Calculated properties

Al₄Sb₃As in P-43m, Znᵢ defect, an ordered alloy by HSE06 (remark: a further charge may be stable; a lower state may be missing; this method missed its lab check) -> lower end of the stable charge-state range 0.00 e
zinc-blende BP, Au_B defect by r2SCAN with HSE06 band edges -> lower end of the stable charge-state range -1 e
cristobalite-like GeSe₂ in I-42d, Au_Ge defect by DD-RSH-CAM -> lower end of the stable charge-state range -3 e
rhombohedral BaTiO₃, Ir_Ba defect by DD-RSH-CAM (remark: a further charge may be stable) -> lower end of the stable charge-state range -1 e
ScAl₇N₈ in Cm, vanadium on the aluminum site, an ordered alloy, on the 2a site with 4 N neighbours at a mean 1.91 Å by r2SCAN with HSE06 band edges (remark: a charge may not be stable; this method missed its lab check) -> lower end of the stable charge-state range -2 e
stibnite Sb2S3 in Pnma, Ga on Sb's site, on the 4c site with 5 S neighbours at a mean 2.70 Å by HSE06 (remark: a further charge may be stable; a charge may not be stable; a lower state may be missing) -> lower end of the stable charge-state range -2 e
Ga₃AlP₄ in P-43m, Sr_Al defect, an ordered alloy by r2SCAN with HSE06 band edges (remark: this method missed its lab check) -> lower end of the stable charge-state range -1 e
Si₂CN₄ in Aea2, Sc_Si defect by DD-RSH-CAM (remark: a charge may not be stable; the carriers may be the host's own; a further charge may be stable; this method missed its lab check) -> lower end of the stable charge-state range -2 e
In₃AlAs₄ in P-43m, Bi_In defect, an ordered alloy by r2SCAN+rVV10 with HSE06 band edges -> lower end of the stable charge-state range 0.00 e
fluorite CaF₂, Ga_Ca defect by r2SCAN with HSE06 band edges (remark: a charge may not be stable; this method missed its lab check) -> lower end of the stable charge-state range -4 e
anosovite-type Ta₃N₅, Pb_Ta defect, on the 8f site with 6 N neighbours at a mean 2.09 Å by r2SCAN with HSE06 band edges (remark: a charge may not be stable; a further charge may be stable; this method missed its lab check) -> lower end of the stable charge-state range -3 e
MgZn₃Se₄ in P-43m, Re_Zn defect, an ordered alloy by r2SCAN with HSE06 band edges (remark: a further charge may be stable) -> lower end of the stable charge-state range -1 e
HfZrO₄ in P-1, Taᵢ defect, an ordered alloy by DD-RSH-CAM (remark: a lower state may be missing; this method missed its lab check) -> lower end of the stable charge-state range -1 e
InAlP2 in P-4m2, Ru on Al's site by HSE06 (remark: a charge may not be stable) -> lower end of the stable charge-state range -2 e
3R-MoS2 in R3m, Pd on Mo's site by r2SCAN+rVV10 with HSE06 band edges (remark: a charge may not be stable; a lower state may be missing) -> lower end of the stable charge-state range -2 e
B-Ta₂O₅, Pt_Ta defect by DD-RSH-CAM (remark: a further charge may be stable) -> lower end of the stable charge-state range -5 e